Computed values

rev-vdW-DF2 gives SiI2/Si-terminated Mo3Si(110) with an F precoverage of 14.8 nm⁻² (1.35 nm² surface supercell) (remark: the surface itself rearranges; the layer has a lower arrangement that the search missed; may include a further rebuilding of the surface) a shortest Si-Mo distance (adsorbate Si, surface Mo) of 2.50 angstrom, a shortest bond between an Si atom of the adsorbate and an Si atom of the surface of 2.92 angstrom and a longest intra-adsorbate I-Si bond length of 2.47 angstrom.